DFT results

an N dangling bond (backed by two Si) with S in place of the N near the interface of Si3N4 on the polar faces of GaN, 5.4 Å into the amorphous Si3N4 from interface 1, the Ga face, (0001), of GaN against Si3N4; DFT-HSE06 (remark: one site in one model; not checked against measurements); passivation reaction energy (negative if exothermic) exchanging atoms with orthorhombic S8 and N2 molecules (Fermi level at mid-gap of GaN): -0.71 eV
an N dangling bond (backed by two Si) with S in place of the N near the interface of nitrided SiO2 on Si0.75Ge0.25(110) strained to Si, 0.2 Å into the Si0.75Ge0.25 from interface 2; DFT-r2SCAN (remark: one site in one model; the defect moves or rebonds away from this site; not checked against measurements); passivation reaction energy (negative if exothermic) exchanging atoms with orthorhombic S8 and N2 molecules (Fermi level at mid-gap of Si0.75Ge0.25): 0.24 eV